First-principles data

formula & symmetry & method & cell volume per atom [Å³ per atom] \\
\hline
Ga3P2Sb & I-4m2 & r²SCAN & 22.9 \\